DFT-r2SCAN predicts that La3Ni4 [Cmcm] has a mean atomic volume of 20.1 A^3/atom.
DFT-r2SCAN predicts that Mg5GaAl2 [Cmcm] has a mean atomic volume of 19.9 A^3/atom.
DFT-r2SCAN predicts that Ti2Ni2Rh2GaAl [P-4m2] has a ρλ product along the least favorable axis of 45.4 ×10⁻¹⁶ Ω m².
DFT-r2SCAN gives GdHoCu2O2Se2 [P4mm] an E_f of -2.18 eV/atom.
r2SCAN+U predicts that NaNpSn2I8 [P2/m] has an average Bader volume per Na atom of 10.6 Å^3, an average Bader volume per Np atom of 23.9 Å^3, an average Bader volume per Sn atom of 26.0 Å^3 and an average Bader volume per I atom of 53.1 Å^3.
DFT-r2SCAN gives FeCo2ZnC [C2/m] a max. atomic-sphere spin moment ms of 2.20 Bohr magnetons.
DFT-r2SCAN predicts that PtAu2Sn6 [P-31m] has a K0 of 79 GPa.
DFT-r2SCAN predicts that HfCrCo4 [F-43m] has an average Bader volume per Hf atom of 13.2 Å^3, an average Bader volume per Cr atom of 12.4 Å^3 and an average Bader volume per Co atom of 13.0 Å^3.
DFT-r2SCAN gives Ca2RuSn2 [C2/m] an electronic density of states at the Fermi level N(EF) of 0.66 per eV per atom.
DFT-r2SCAN predicts that Zr4NbRu5 [P4/mmm] has a mean atomic volume of 17.0 A^3/atom.
DFT-r2SCAN predicts that HoFeSi [P4/nmm] has a mean atomic volume of 18.0 A^3/atom.
DFT-r2SCAN predicts that Y3CuN [Cmcm] has an electronic density of states at the Fermi level N(EF) of 0.48 per eV per atom.